With LDA, we obtain for Cd3S2Se (I4/mmm) (remark: doubtful) a density of states within about 0.2 eV of the Fermi level of 0.108 states/eV per atom.

Calculations on LiNi3Cu3Ge (#38) with r²SCAN yield a density of states within about 0.2 eV of the Fermi level of 0.460 states/eV per atom.

With r²SCAN+rVV10, we obtain for indium monoantimonide (#123) (remark: doubtful) a density of states within about 0.2 eV of the Fermi level of 0.485 states/eV per atom and a mean Fermi velocity of 11.09 10⁵ m/s.

With LDA, we obtain for SrNi2Ag3 (#191) ((0001) in-plane biaxial strain of -1%) (remark: doubtful) a density of states within about 0.2 eV of the Fermi level of 0.541 states/eV per atom.

Calculations on Ag3Zn (#221) with PBE yield a density of states within about 0.2 eV of the Fermi level of 0.276 states/eV per atom and a mean Fermi velocity of 12.38 10⁵ m/s.

With PBE, we obtain for B2 TiCo (Pm-3m) (-0.75% uniaxial strain along [111]) (remark: doubtful) a density of states within about 0.2 eV of the Fermi level of 1.430 states/eV per atom, a mean Fermi velocity of 3.094 10⁵ m/s, an energy relative to the unstrained cell of 0.359 meV/atom and a uniaxial stress, positive in tension of -1.228 GPa.

With PBE, we obtain for Ti3Hf2C2N3 (#160) ((0001) in-plane biaxial strain of +1.2%) a density of states within about 0.2 eV of the Fermi level of 0.285 states/eV per atom, an energy relative to the unstrained cell of 5.117 meV/atom and a mean in-plane stress, positive in tension of 6.410 GPa.

Calculations on Cu3Sn (#194) (-1.5% axial strain in the [1-100] direction) with PBEsol (remark: doubtful) yield a density of states within about 0.2 eV of the Fermi level of 0.284 states/eV per atom.

With PBE, we obtain for CaNiPI (#160) a density of states within about 0.2 eV of the Fermi level of 0.820 states/eV per atom, a mean Fermi velocity of 2.308 10⁵ m/s, a spin polarisation near the Fermi level of 12.01 % and a largest spin moment on one atom of 0.201 μB.

Calculations on ordered Ta0.25Nb0.75W (#65) (+4.5% shear deformation between [001] and [010]) with r²SCAN yield a density of states within about 0.2 eV of the Fermi level of 0.675 states/eV per atom, an energy relative to the unstrained cell of 11.18 meV/atom and a shear stress of 4.747 GPa.

With r²SCAN+rVV10, we obtain for α-Sr2CrO4 (#139) (external pressure of 6 GPa) a density of states within about 0.2 eV of the Fermi level of 0.364 states/eV per atom, a spin polarisation near the Fermi level of 100 % and a largest spin moment on one atom of 1.957 μB.

Calculations on MoCoGe (#189) with LDA yield a density of states within about 0.2 eV of the Fermi level of 1.379 states/eV per atom, a spin polarisation near the Fermi level of -10.24 % and a largest spin moment on one atom of 0.352 μB.

Calculations on YPt2AlP (#129) with LDA yield a density of states within about 0.2 eV of the Fermi level of 0.665 states/eV per atom.

Calculations on WHfSSe3 (#156) with LDA yield a density of states within about 0.2 eV of the Fermi level of 0.179 states/eV per atom.

With PBE, we obtain for Nb2CAl MAX phase a density of states within about 0.2 eV of the Fermi level of 0.408 states/eV per atom.

With r²SCAN, we obtain for ZrReS4 (#187) a density of states within about 0.2 eV of the Fermi level of 0.499 states/eV per atom, a spin polarisation near the Fermi level of 35.28 % and a largest spin moment on one atom of 0.163 μB.

With PBEsol, we obtain for Ni2CoInSb (#156) a density of states within about 0.2 eV of the Fermi level of 0.760 states/eV per atom.

With rev-vdW-DF2, we obtain for ZrSn2Se6 (#12) (with the lattice vectors of TiSn2Se6) a density of states within about 0.2 eV of the Fermi level of 0.213 states/eV per atom.

Calculations on GaAs (P63/mmc) with PBE yield a density of states within about 0.2 eV of the Fermi level of 0.454 states/eV per atom, a mean Fermi velocity of 8.136 10⁵ m/s and an energy relative to the zinc blende structure of 353.0 meV/atom.

Calculations on TiWAl4 (#38) (-1% axial strain in the [001] direction) with RPBE yield a density of states within about 0.2 eV of the Fermi level of 0.585 states/eV per atom.

Calculations on PtNi3Pb2Si2 (#6) with PBEsol yield a density of states within about 0.2 eV of the Fermi level of 0.374 states/eV per atom.

Calculations on fluorite-type nickel disilicide ((111)-plane biaxial strain: +2%, cell clamped out of plane) with PBE yield a density of states within about 0.2 eV of the Fermi level of 0.317 states/eV per atom, a mean Fermi velocity of 6.921 10⁵ m/s, an energy relative to the unstrained cell of 10.15 meV/atom and a mean in-plane stress, positive in tension of 5.922 GPa.

Calculations on Nb4CP3 (Pmmm) with rSCAN yield a density of states within about 0.2 eV of the Fermi level of 0.548 states/eV per atom.

Calculations on NbMoS4 (#187) with r²SCAN+SOC yield a density of states within about 0.2 eV of the Fermi level of 0.415 states/eV per atom.